Simulation summary

tetragonal TiSiN (I-4m2) / r2SCAN+SOC / electronic DOS in a window of about ±0.2 eV centered on the Fermi energy 0.704 states/eV per atom
stumpflite (PtSb) / PBEsol / electronic DOS in a window of about ±0.2 eV centered on the Fermi energy 0.443 states/eV per atom / average Fermi velocity 8.053 10⁵ m/s / G_VRH 35.25 GPa / E_VRH 97.64 GPa / C11 180.8 GPa / C12 121.9 GPa
AgCu2Al (P-6m2) / r2SCAN / electronic DOS in a window of about ±0.2 eV centered on the Fermi energy 0.347 states/eV per atom / average Fermi velocity 9.540 10⁵ m/s / direction-averaged Drude plasma frequency 8.225 eV / ab-plane unscreened plasma frequency 8.474 eV / bare c-axis plasma frequency ωp,c 7.704 eV / (ρλ)_avg over directions 8.102 10⁻¹⁶ Ω m²
CsCl-type RuGa / PBE / electronic DOS in a window of about ±0.2 eV centered on the Fermi energy 0.944 states/eV per atom / average Fermi velocity 4.593 10⁵ m/s
Au2InSn (P-6m2) / LDA / electronic DOS in a window of about ±0.2 eV centered on the Fermi energy 0.300 states/eV per atom / average Fermi velocity 10.64 10⁵ m/s
AgCuAl3 (P3m1) / PW91 / electronic DOS in a window of about ±0.2 eV centered on the Fermi energy 0.343 states/eV per atom
In2PAs (R-3m) / PBEsol / electronic DOS in a window of about ±0.2 eV centered on the Fermi energy 0.527 states/eV per atom / average Fermi velocity 7.176 10⁵ m/s / G_VRH 32.45 GPa / E_VRH 85.43 GPa / C11 119.7 GPa / C12 50.71 GPa
CsCl-type RuZr / r2SCAN / electronic DOS in a window of about ±0.2 eV centered on the Fermi energy 0.254 states/eV per atom / average Fermi velocity 6.778 10⁵ m/s / direction-averaged Drude plasma frequency 4.767 eV / (ρλ)_avg over directions 17.52 10⁻¹⁶ Ω m²
tetragonal CoRuSi2 (P4/mmm) / LDA / electronic DOS in a window of about ±0.2 eV centered on the Fermi energy 0.444 states/eV per atom / average Fermi velocity 3.950 10⁵ m/s / G_VRH 90.24 GPa / E_VRH 243.2 GPa / C11 404.6 GPa / C12 213.9 GPa
tungsten / r2SCAN / electronic DOS in a window of about ±0.2 eV centered on the Fermi energy 0.390 states/eV per atom / average Fermi velocity 8.567 10⁵ m/s
Cu3Au-type InPt3, -0.5% equibiaxial strain in (001) / vdW-DF-C09 / electronic DOS in a window of about ±0.2 eV centered on the Fermi energy 0.749 states/eV per atom / average Fermi velocity 3.964 10⁵ m/s / total energy per atom referenced to zero strain 0.620 meV atom⁻¹ / ⟨σ∥⟩ (tension positive) -1.297 GPa
famatinite (Cu3SbS4), pressurized to 12 GPa / PBEsol / electronic DOS in a window of about ±0.2 eV centered on the Fermi energy 0.148 states/eV per atom
TiP-type ZrAs (P63/mmc) / vdW-DF-cx / electronic DOS in a window of about ±0.2 eV centered on the Fermi energy 0.325 states/eV per atom
CrB-type calcium monosilicide / r2SCAN / electronic DOS in a window of about ±0.2 eV centered on the Fermi energy 0.368 states/eV per atom / average Fermi velocity 3.831 10⁵ m/s / direction-averaged Drude plasma frequency 2.684 eV / (ρλ)_avg over directions 32.10 10⁻¹⁶ Ω m²
bcc vanadium, +1.5% equibiaxial strain in (110), other strain components zero / r2SCAN / electronic DOS in a window of about ±0.2 eV centered on the Fermi energy 1.714 states/eV per atom / average Fermi velocity 3.998 10⁵ m/s / direction-averaged Drude plasma frequency 7.946 eV / (ρλ)_avg over directions 3.637 10⁻¹⁶ Ω m² / total energy per atom referenced to zero strain 7.549 meV atom⁻¹ / ⟨σ∥⟩ (tension positive) 5.592 GPa [experiment: unstrained V (Im-3m): plasma energy 4.92 eV (from infrared Drude fit, optical)]
tetragonal Al2IrRh (P4/mmm) / PBE / electronic DOS in a window of about ±0.2 eV centered on the Fermi energy 0.278 states/eV per atom / average Fermi velocity 4.485 10⁵ m/s